DFT (r2SCAN) gives MgTaPd6 (#123) (remark: without LO-TO splitting) a highest zone-center phonon frequency of 246 cm⁻¹. revTPSS gives Al2TaNbO8 (#8) a hole mass (harmonic mean over directions) of 2.713 m_e. HSE06+BSE gives LuAsO4 (I41/amd) (remark: doubtful) a binding energy of the lowest direct exciton of 0.935 eV. DFT-PBEsol gives ordered W0.75Mo0.25O3 (#47) ((010) in-plane biaxial strain of +1.6%) an energy relative to the unstrained cell of 9.001 meV/atom and a mean in-plane stress, positive in tension of 6.644 GPa. r2SCAN-L predicts that Mg3PdGa2Al3 (#189) has a formation energy of -0.30 eV per atom. HSE06+D3 predicts that COSe (#160) has a mean electron effective mass of 1.39 electron masses. rVV10 gives C12H24N2S2 (#2) a formation energy of -0.19 eV per atom. DFT-PBEsol predicts that Ce2HfO6 (#164) ([0001] axis strained uniaxially by -2%) has a volume of 12.3 Å³ per atom. SevenNet-l3i5 (machine-learned potential) gives ScPb2TaO6 (#124) a highest zone-centre vibration of the computed cell of 779.8 cm⁻¹ and an energy relative to the I4/m order of 18.75 meV/atom. DFT (r2SCAN) predicts that Zn2Ga3AlO8 (#166) (+5.4% shear, axes [1-100] and [0001]) (remark: doubtful) has a hole mass (harmonic mean over directions) of 1.421 m_e. DFT-PBEsol gives wurtzite ZnTe (P63mc) (-0.8% biaxial strain in the (10-10) plane) a mean electron effective mass of 0.09 electron masses. In experiments on unstrained ZnTe (cubic, F-43m), the electron mass is 0.122 m_e. DFT (LDA) gives NbSn2 (P6422) a density of states within about 0.2 eV of the Fermi level of 0.567 states/eV per atom. SevenNet-0 (machine-learned potential) gives EuCo4P3 (#123) a formation energy of -0.80 eV per atom. DD-r2SCANH gives C12H10Cl2HgN2O4 (P-1) a theoretical band gap of 5.02 eV. hybrid DFT (HSE06) predicts that Rb2NaCoH6 (P-3m1) (+2.4% shear strain between [0001] and [1-100]) has an onset of strong absorption (10 per μm) of 5.062 eV, a reflectance at 589 nm of 6.523 %, a refractive index at 589 nm of 1.686, an extinction coefficient at 589 nm of 0.000, a refractive index at 193 nm of 1.556 and an extinction coefficient at 193 nm of 0.691. GW (G₀W₀@HSE06) gives a sheet of ordered GaTe0.5Se0.5 a theoretical smallest direct gap of 2.988 eV. vdW-DF2 predicts that Ag2MgI4 (Cmmm) has a mean electron effective mass of 0.28 electron masses. DFT (r2SCAN) predicts that V4Co5P5 (#82) has a mean electron effective mass of 0.90 electron masses. LDA+SOC gives MoPt (#51) a theoretical band gap of 0.00 eV. DFT-PBEsol gives Ni2CuAl (#123) a volume of 11.2 Å³ per atom. SevenNet-l3i5 (machine-learned potential) predicts that WRu2Co (#25) has a bulk modulus of 286 GPa. MACE-MPA-0 (machine-learned potential) predicts that Y3PdCd2 (#164) has a volume of 24.8 Å³ per atom. DFT (r2SCAN) gives RePd6Au2 (#12) a density of states within about 0.2 eV of the Fermi level of 1.086 states/eV per atom. rev-vdW-DF2 gives 2H-MoSSe (P63mc) a formation energy of -0.62 eV per atom.